Computed values

compound, symmetry, method, heat of formation [eV atom⁻¹]
Na₃Mn₂OsH₉, "R32, rhombohedral", r2SCAN+rVV10, -0.21